With transition-state theory on r2SCAN+rVV10, we obtain for the reaction CCTBA → C12H9Co2O6* + H* (by C-H scission; CCTBA = dicobalt hexacarbonyl tert-butylacetylene) at a full inhibitor layer of butanethiol (bound by BuSH → C4H9S* + ½ H2; 5.7 per nm²) on bare Ru(0001) (1.57 nm² cell, gas at 10 Pa) (remark: not checked against measurements; a surface atom is drawn up, over an unknown barrier; from a constrained structure, not a true saddle; the final products' energy is unknown; with estimated vibrations) a log10 of the net rate per site in s⁻¹, ignoring competing reactions (150 °C) of -71.3, a log10 of the net rate per site in s⁻¹, ignoring competing reactions (250 °C) of -58.8 and a log10 of the net rate per site in s⁻¹, ignoring competing reactions (350 °C) of -50.2.

Calculations on the reaction Ru(dmpd)* + H2 → RuH(dmpd)* + H* (with that H on an atom that held the fragment) on β-Si3N4(0001) with 6.0 OH and 6.0 NH per nm², carrying the product of O-H* + Ru(dmpd)2 → O-Ru(dmpd)* + Hdmpd (in-plane cell area 1.50 nm², pressure of the gas 10 Pa) with transition-state theory on optB88-vdW//r2SCAN+rVV10 (remark: not checked against measurements; the precursor's own reaction is doubtful; the product can fall back, so it assumes a further step that takes 1 s; the slab has a lower form) yield a log10 of the net rate per site in s⁻¹, ignoring competing reactions (150 °C) of -14.3, a log10 of the net rate per site in s⁻¹, ignoring competing reactions (250 °C) of -13.6, a log10 of the net rate per site in s⁻¹, ignoring competing reactions (350 °C) of -13.2 and a log10 of the net rate per site in s⁻¹, ignoring competing reactions (450 °C) of -12.8.

With transition-state theory on r2SCAN+rVV10, we obtain for the reaction [C8H17O3P]H* + Hf(NMe2)4 → [C8H17O3P]Hf(NMe2)3* + HNMe2 (Hf(NMe2)4 = tetrakis(dimethylamido)hafnium) at a full inhibitor layer of octylphosphonic acid (bound by OctPO3H2 + OH* → PC8H18O3* + H2O; 4.1 per nm²), less one molecule per cell, on amorphous SiO2 surface bearing 4.1 OH groups per nm² (in-plane cell area 1.45 nm², pressure of the gas 10 Pa) (remark: not checked against measurements; a higher saddle may lie on the way; an unconfirmed saddle; one patch of a glass that a learned potential made; the reference layer relaxed to a lower form; the separated products may be too high; the slab has a lower form; with estimated vibrations) a log10 of the net rate per site in s⁻¹, ignoring competing reactions (150 °C) of 2.0, a log10 of the net rate per site in s⁻¹, ignoring competing reactions (250 °C) of 1.0 and a log10 of the net rate per site in s⁻¹, ignoring competing reactions (350 °C) of 0.4.

Calculations on the reaction [C4H9S]* + Y(MeCp)3 → MeCp* + [C4H9S]Y(MeCp)2 (Y(MeCp)3 = tris(methylcyclopentadienyl)yttrium) at a full inhibitor layer of butanethiol (bound by BuSH + OH* → C4H9S* + H2O; 3.3 per nm²) on amorphous HfO2 surface bearing 6.7 OH groups per nm² (in-plane cell area 1.19 nm², pressure of the gas 10 Pa) with transition-state theory on rev-vdW-DF2//r2SCAN+rVV10 (remark: not checked against measurements; crowded by its periodic images; from a constrained structure, not a true saddle; in the adsorbed product the ligand only bridges to the surface; one patch of a glass that a learned potential made; with estimated vibrations) yield a log10 of the net rate per site in s⁻¹, ignoring competing reactions (150 °C) of -10.4, a log10 of the net rate per site in s⁻¹, ignoring competing reactions (250 °C) of -9.1 and a log10 of the net rate per site in s⁻¹, ignoring competing reactions (350 °C) of -8.1.

Calculations on the reaction [C4H9S]* + HfCp(NMe2)3 → NMe2* + [C4H9S]Hf(C5H5)(NMe2)2 (HfCp(NMe2)3 = (cyclopentadienyl)tris(dimethylamido)hafnium) at a full inhibitor layer of butanethiol (bound by BuSH → C4H9S* + ½ H2; 6.1 per nm²) on bare W(110) (1.48 nm² cell, gas at 10 Pa) with transition-state theory on rev-vdW-DF2//r2SCAN+rVV10 (remark: not checked against measurements; an inhibitor lifts off the surface, over an unknown barrier; from a constrained structure, not a true saddle; the final products' energy is unknown; with estimated vibrations) yield a log10 of the net rate per site in s⁻¹, ignoring competing reactions (150 °C) of -106.8, a log10 of the net rate per site in s⁻¹, ignoring competing reactions (250 °C) of -87.8 and a log10 of the net rate per site in s⁻¹, ignoring competing reactions (350 °C) of -74.8.

Calculations on the reaction Ru(tmm)(CO)3 → C7H5O3Ru* + H* (by C-H scission; Ru(tmm)(CO)3 = tricarbonyl(trimethylenemethane)ruthenium) on bare Cu(100) (1.01 nm² cell, gas at 10 Pa) with transition-state theory on optB88-vdW//r2SCAN+rVV10 (remark: r2SCAN+rVV10 missed its lab check on sticking probabilities; assumes that the H is carried off; the adsorbed molecule has a nearly broken bond) yield a log10 of the net rate per site in s⁻¹, ignoring competing reactions (150 °C) of -7.1, a log10 of the net rate per site in s⁻¹, ignoring competing reactions (250 °C) of -3.6, a log10 of the net rate per site in s⁻¹, ignoring competing reactions (350 °C) of -2.9 and a log10 of the net rate per site in s⁻¹, ignoring competing reactions (450 °C) of -2.5.

With transition-state theory on optB88-vdW//r2SCAN+rVV10, we obtain for the reaction MoO2Cl2 → MoOCl2* + O* at a full inhibitor layer of aniline (bound by aniline → C6H6N* + ½ H2; 3.9 per nm²) on pristine cubic TaN(100), distorted (in-plane cell area 1.54 nm², pressure of the gas 10 Pa) (remark: not checked against measurements; from a constrained structure, not a true saddle; its electronic state is in doubt; other bonds change too; the adsorbed precursor is ionized, so this holds only at about one per cell; the ideal slab's distortion is peculiar to this cell; with estimated vibrations) a log10 of the net rate per site in s⁻¹, ignoring competing reactions (250 °C) of 4.1, a log10 of the net rate per site in s⁻¹, ignoring competing reactions (400 °C) of 3.3 and a log10 of the net rate per site in s⁻¹, ignoring competing reactions (550 °C) of 2.3.

Calculations on the reaction [C2H5S]* + MoCl5 → Cl* + [C2H5S]MoCl4* at a full inhibitor layer of ethanethiol (bound by EtSH → C2H5S* + ½ H2; 5.0 per nm²) on bare TiN(100) surface (in-plane cell area 1.78 nm², pressure of the gas 10 Pa) with transition-state theory on rev-vdW-DF2//r2SCAN+rVV10 (remark: not checked against measurements; from a constrained structure, not a true saddle; in the adsorbed product the ligand only bridges to the surface; its electronic state is in doubt; no saddle was found; other bonds change too; the adsorbed precursor is ionized, so this holds only at about one per cell; the product can fall back, so it assumes a further step that takes 1 s; with estimated vibrations) yield a log10 of the net rate per site in s⁻¹, ignoring competing reactions (250 °C) of 3.2, a log10 of the net rate per site in s⁻¹, ignoring competing reactions (400 °C) of -0.9 and a log10 of the net rate per site in s⁻¹, ignoring competing reactions (550 °C) of -3.5.

With transition-state theory on r2SCAN+rVV10, we obtain for the reaction Ru(tmm)(CO)3 → Ru(tmm)(CO)2* + CO* (Ru(tmm)(CO)3 = tricarbonyl(trimethylenemethane)ruthenium) on Co(0001) surface with a full monolayer of hydrogen adsorbed at fcc sites (in-plane cell area 0.84 nm², pressure of the gas 10 Pa) (remark: this method missed its lab check on sticking probabilities; a by-product's leaving isn't counted; a lower path may exist; another reaction may be faster; the product can fall back, so it assumes a further step that takes 1 s) a log10 of the net rate per site in s⁻¹, ignoring competing reactions (150 °C) of -19.0, a log10 of the net rate per site in s⁻¹, ignoring competing reactions (250 °C) of -16.2, a log10 of the net rate per site in s⁻¹, ignoring competing reactions (350 °C) of -15.2 and a log10 of the net rate per site in s⁻¹, ignoring competing reactions (450 °C) of -14.6.

Calculations on the reaction Ru(tmm)(CO)3 → Ru(tmm)(CO)3* (between the inhibitors; Ru(tmm)(CO)3 = tricarbonyl(trimethylenemethane)ruthenium) at a full inhibitor layer of (dimethylamino)trimethylsilane (bound by SiMe3(NMe2) → SiC5H14N* + ½ H2; 2.0 per nm²) on clean molybdenum (110) surface (in-plane cell area 1.54 nm², pressure of the gas 10 Pa) with transition-state theory on optB88-vdW//r2SCAN+rVV10 (remark: not checked against measurements; from a constrained structure, not a true saddle; its electronic state is in doubt; the inhibitors move aside, over an unknown barrier; the top may be a constrained point on the way into the layer; with estimated vibrations) yield a log10 of the net rate per site in s⁻¹, ignoring competing reactions (150 °C) of -3.3 and a log10 of the net rate per site in s⁻¹, ignoring competing reactions (250 °C) of -3.2.

With transition-state theory on rev-vdW-DF2//r2SCAN+rVV10, we obtain for the reaction Mo(PhEt)(PhEt·H)* + H2 → MoH(PhEt)(PhEt·H)* + H* (with that H on an atom that held the fragment) on amorphous TiO2 with 4.1 OH per nm², carrying the product of O-H* + Mo(PhEt)2 → O-Mo(PhEt)(PhEt·H)* (1.46 nm² cell, gas at 10 Pa) (remark: not checked against measurements; a by-product's leaving isn't counted; a lower path may exist; a product has no bond to the surface, and might desorb; one patch of a glass that a learned potential made; other bonds change too; the precursor's own reaction is doubtful; the product can fall back, so it assumes a further step that takes 1 s; with estimated vibrations) a log10 of the net rate per site in s⁻¹, ignoring competing reactions (150 °C) of -12.0, a log10 of the net rate per site in s⁻¹, ignoring competing reactions (250 °C) of -11.4, a log10 of the net rate per site in s⁻¹, ignoring competing reactions (350 °C) of -11.2 and a log10 of the net rate per site in s⁻¹, ignoring competing reactions (450 °C) of -11.2.

With transition-state theory on HSE06-D3(BJ)//r2SCAN+rVV10, we obtain for the reaction O-H* + Ru(dmbd)(CO)3 → O-Ru(CO)3(dmbd·H)* (Ru(dmbd)(CO)3 = tricarbonyl(2,3-dimethylbutadiene)ruthenium) on hydroxylated hexagonal La2O3(0001) (10.0 OH/nm²) (in-plane cell area 1.20 nm², pressure of the gas 10 Pa) (remark: r2SCAN+rVV10 missed its lab check on sticking probabilities; a lower path may exist; other bonds change too; the product can fall back, so it assumes a further step that takes 1 s; the slab has a lower form; the surface has many forms, and lower ones may exist; with estimated vibrations) a log10 of the net rate per site in s⁻¹, ignoring competing reactions (150 °C) of -21.3, a log10 of the net rate per site in s⁻¹, ignoring competing reactions (250 °C) of -20.4, a log10 of the net rate per site in s⁻¹, ignoring competing reactions (350 °C) of -19.8 and a log10 of the net rate per site in s⁻¹, ignoring competing reactions (450 °C) of -19.4.

Calculations on the reaction [C5H5N]* + Ru(tmm)(CO)3 → [C5H5N]Ru(tmm)(CO)2* + CO (Ru(tmm)(CO)3 = tricarbonyl(trimethylenemethane)ruthenium) at a full inhibitor layer of pyridine (bound by pyridine → pyridine*; 1.9 per nm²), less one molecule per cell, on model Ru native oxide: disordered RuO2 overlayer on Ru(0001), 3.8 OH per nm² (in-plane cell area 1.57 nm², pressure of the gas 10 Pa) with transition-state theory on r2SCAN+rVV10 (remark: not checked against measurements; a product has no bond to the surface, and might desorb; from a constrained structure, not a true saddle; one patch of a glass that a learned potential made; other bonds change too; with estimated vibrations) yield a log10 of the net rate per site in s⁻¹, ignoring competing reactions (150 °C) of -23.3, a log10 of the net rate per site in s⁻¹, ignoring competing reactions (250 °C) of -18.1 and a log10 of the net rate per site in s⁻¹, ignoring competing reactions (350 °C) of -15.3.

Calculations on the reaction MoO2(acac)2 → MoO2(acac)* + acac* (MoO2(acac)2 = bis(acetylacetonato)dioxomolybdenum) on amorphous WO3 with an OH density of 4.1 nm⁻², as a model of native W oxide (in-plane cell area 1.46 nm², pressure of the gas 10 Pa) with transition-state theory on rev-vdW-DF2//r2SCAN+rVV10 (remark: this method missed its lab check on sticking probabilities; a higher saddle may lie on the way; an approximate top, which may be no true saddle; one patch of a glass that a learned potential made; the product can fall back, so it assumes a further step that takes 1 s; with estimated vibrations) yield a log10 of the net rate per site in s⁻¹, ignoring competing reactions (150 °C) of 0.4, a log10 of the net rate per site in s⁻¹, ignoring competing reactions (250 °C) of -1.7, a log10 of the net rate per site in s⁻¹, ignoring competing reactions (350 °C) of -4.3 and a log10 of the net rate per site in s⁻¹, ignoring competing reactions (450 °C) of -6.1.

Calculations on the reaction O-H* + Ru(EtCp)2 → O-Ru(EtCp)* + EtCpH (Ru(EtCp)2 = bis(ethylcyclopentadienyl)ruthenium) at a full inhibitor layer of aniline (bound by aniline + OH* → C6H6N* + H2O; 4.9 per nm²) on OH-terminated wurtzite ZnO(0001) with a bridging hydroxyl density of 5.6 nm⁻² (in-plane cell area 1.44 nm², pressure of the gas 10 Pa) with transition-state theory on r2SCAN+rVV10 (remark: not checked against measurements; from a constrained structure, not a true saddle; the final products' energy is unknown; the polar slab has an unscreened field; with estimated vibrations) yield a log10 of the net rate per site in s⁻¹, ignoring competing reactions (150 °C) of -109.1, a log10 of the net rate per site in s⁻¹, ignoring competing reactions (250 °C) of -88.5 and a log10 of the net rate per site in s⁻¹, ignoring competing reactions (350 °C) of -74.5.

With transition-state theory on r2SCAN+rVV10, we obtain for the reaction N-H* + RuCp2 → N-Ru(C5H5)* + CpH (RuCp2 = bis(cyclopentadienyl)ruthenium) on amorphous Si2N2O (1.7 NH2/nm², 3.4 OH/nm², 3.4 NH/nm²) (in-plane cell area 1.18 nm², pressure of the gas 10 Pa) (remark: this method missed its lab check on sticking probabilities; its edge-sharing tetrahedra may be unusually reactive; one patch of a glass that a learned potential made; the product can fall back, so it assumes a further step that takes 1 s; the slab has a lower form; with estimated vibrations) a log10 of the net rate per site in s⁻¹, ignoring competing reactions (150 °C) of -25.4, a log10 of the net rate per site in s⁻¹, ignoring competing reactions (250 °C) of -20.3, a log10 of the net rate per site in s⁻¹, ignoring competing reactions (350 °C) of -16.2 and a log10 of the net rate per site in s⁻¹, ignoring competing reactions (450 °C) of -13.3.

With transition-state theory on optB88-vdW//r2SCAN+rVV10, we obtain for the reaction [C5H7O2]* + MoCl5 → Cl* + [C5H7O2]MoCl4* at a full inhibitor layer of acetylacetone (enol) (bound by Hacac + OH* → C5H7O2* + H2O; 3.6 per nm²), less one molecule per cell, on amorphous Al2O3 surface bearing 7.2 OH groups per nm² (in-plane cell area 1.11 nm², pressure of the gas 10 Pa) (remark: not checked against measurements; an unconfirmed saddle; one patch of a glass that a learned potential made; the product can fall back, so it assumes a further step that takes 1 s; the slab has a lower form; with estimated vibrations) a log10 of the net rate per site in s⁻¹, ignoring competing reactions (250 °C) of -11.9, a log10 of the net rate per site in s⁻¹, ignoring competing reactions (400 °C) of -12.3 and a log10 of the net rate per site in s⁻¹, ignoring competing reactions (550 °C) of -12.6.

Calculations on the reaction O-H* + Hf(MeCp)2Me(OMe) → O-Hf(MeCp)2(OMe)* + CH4 (Hf(MeCp)2Me(OMe) = methoxo(methyl)bis(methylcyclopentadienyl)hafnium) on Si(100)-2×1 fully covered by H–Si–Si–OH dimers with the same orientation along the row (in-plane cell area 1.18 nm², pressure of the gas 10 Pa) with transition-state theory on HSE06-D3(BJ)//r2SCAN+rVV10 (remark: r2SCAN+rVV10 missed its lab check on sticking probabilities; with estimated vibrations) yield a log10 of the net rate per site in s⁻¹, ignoring competing reactions (150 °C) of -0.2, a log10 of the net rate per site in s⁻¹, ignoring competing reactions (250 °C) of -1.2, a log10 of the net rate per site in s⁻¹, ignoring competing reactions (350 °C) of -1.9 and a log10 of the net rate per site in s⁻¹, ignoring competing reactions (450 °C) of -2.4.